{"formula": "IO₈PaS₂", "sg": "P3̄m1, #164", "xc": "DFT (r2SCAN)", "distance to the next valence band [eV]": 0.00}